Computed values

Calculations on a pseudomorphic Os film on W(110) with PBEsol (remark: the same calculation in r2SCAN+rVV10 missed its lab check on wetting; a layer relaxed to another structure in this method) yield a subsurface burial energy of the first monolayer, per atom (negative if burial is favored) of 0.52 eV.